First-principles data

Formula & Space group & System & Theory & Result \\
\hline
Y$_{3}$Cu$_{3}$Sb$_{4}$ & I$\bar{4}$3d, cubic & Mg$_\text{Cu}$ center, growth conditions most conducive to defect formation & r²SCAN with HSE06 band edges & defect formation energy ΔH$_{D}$,q (q = +1, E$_{F}$ = E$_{V}$) 1.80 eV; defect formation energy ΔH$_{D}$,q (q = 0, E$_{F}$ = E$_{V}$) 2.43 eV \\
HfTi$_{3}$O$_{8}$ & P$\bar{1}$, triclinic & O$_\text{i}$ center & r²SCAN with HSE06 band edges & ZPL position for electron capture by a center of charge -1 2.26 eV; relaxation energy for electron capture in charge state -1 1.40 eV; ⟨ħω⟩ (e⁻ capture, initial q = -1) 59 meV; Huang–Rhys factor S (lower bound, electron capture, q = -1) 23.6; configuration-coordinate crossing-point barrier for electron capture by the -1 charge state 0.13 eV; emission peak energy for radiative electron capture in charge state -1 0.86 eV \\
quartz-type BAsO$_{4}$ & - & (10$\bar{1}$2) surface plane, O-terminated, with O and BAsO$_{4}$ beneath, from the bulk band edges & HSE06 & EA 4.74 eV \\
Y$_{3}$ScRh$_{8}$ & R3m, rhombohedral & neutral V$_\text{Y}$ center, 3a site (0, 0, 0.5), Y-rich conditions & r²SCAN & formation energy before relaxation 3.96 eV; ΔM$_{tot}$ 0.0 μ_B \\
MgAs$_{4}$ & P4$_{1}$2$_{1}$2, tetragonal & O$_\text{As}$ center, site 8b, x/a = 0.02, y/b = 0.9, z/c = 0.13 & r²SCAN with HSE06 band edges & emission bandwidth at 300 K for electron capture by a center of charge 0 0.24 eV \\
Ca$_{3}$SeS$_{2}$ & P$\bar{3}$m1, trigonal & S$_\text{Se}$ center, growth conditions most conducive to defect formation & r²SCAN with HSE06 band edges & defect formation energy ΔH$_{D}$,q (q = 0, E$_{F}$ = E$_{V}$) -0.05 eV \\
rutile MgF$_{2}$ & P4$_{2}$/mnm, tetragonal & Cu$_\text{i}$ center, growth conditions most conducive to defect formation & r²SCAN with HSE06 band edges & defect formation energy ΔH$_{D}$,q (q = +3, E$_{F}$ = E$_{V}$) -4.91 eV; defect formation energy ΔH$_{D}$,q (q = +2, E$_{F}$ = E$_{V}$) -4.72 eV; defect formation energy ΔH$_{D}$,q (q = +1, E$_{F}$ = E$_{V}$) -1.42 eV; defect formation energy ΔH$_{D}$,q (q = 0, E$_{F}$ = E$_{V}$) 6.29 eV; defect formation energy ΔH$_{D}$,q (q = -1, E$_{F}$ = E$_{V}$) 14.05 eV \\
BaSrZn$_{3}$ & Cmcm, orthorhombic & - & r²SCAN+rVV10 & d$_{interlayer}$ (bulk) 15.01 Å; nearest atom-pair distance across the interlayer gap 4.52 Å \\